{"compound": "tetragonal SnMgNa2Te4", "space_group": "I-42m, #121", "method": "G0W0 with spin-orbit coupling", "calculated band-gap energy [eV]": 2.02}
{"compound": "triclinic SrCdSe4C4N4", "space_group": "P-1, #2", "method": "HSE", "calculated band-gap energy [eV]": 4.00}
{"compound": "monoclinic NaPS2", "space_group": "P2_1/m, #11", "method": "HSE06+D3", "calculated band-gap energy [eV]": 0.41}
{"compound": "RbSb2", "space_group": "C2/m", "method": "r²SCAN+rVV10", "calculated band-gap energy [eV]": 0.62}
{"compound": "tetragonal SnRa2O4", "space_group": "I4/mmm, #139", "method": "an optimally tuned hybrid with spin-orbit coupling", "calculated band-gap energy [eV]": 4.48}
{"compound": "monoclinic MnCl3", "space_group": "C2/c, #15", "method": "HSE", "calculated band-gap energy [eV]": 0.58}
{"compound": "orthorhombic Au3K6S2", "space_group": "Immm, #71", "method": "r²SCAN", "calculated band-gap energy [eV]": 0.00}
{"compound": "rhombohedral NbSeCl", "space_group": "R3m, #160", "method": "HSE", "calculated band-gap energy [eV]": 1.49}
{"compound": "tetragonal CuSrPF", "space_group": "P4/nmm, #129", "method": "GGA-PBEsol", "calculated band-gap energy [eV]": 0.00}
{"compound": "monoclinic Hg2Sr2SeS3", "space_group": "Pm, #6", "method": "GGA-PBEsol", "calculated band-gap energy [eV]": 1.67}
{"compound": "rhombohedral Au2Se", "space_group": "R-3m, #166", "method": "HSE", "calculated band-gap energy [eV]": 1.92}
{"compound": "monoclinic SnI2", "space_group": "C2/m, #12", "method": "HSE", "calculated band-gap energy [eV]": 1.97, "observed": "band gap 2.4 eV"}
{"compound": "Na2LiBP2", "space_group": "P21/c", "method": "HSE", "calculated band-gap energy [eV]": 2.41}
{"compound": "rhombohedral SnCsCl3", "space_group": "R3c, #161", "method": "HSE", "calculated band-gap energy [eV]": 3.44, "observed": "SnCsCl3 (phase not stated): band gap 2.8 eV"}
{"compound": "tetragonal PdNa2H4", "space_group": "I4/mmm, #139", "method": "DD-r²SCANH with spin-orbit coupling", "calculated band-gap energy [eV]": 4.70}
{"compound": "tetragonal ThCeN2Te", "space_group": "I4mm, #107", "method": "HSE", "calculated band-gap energy [eV]": 1.59}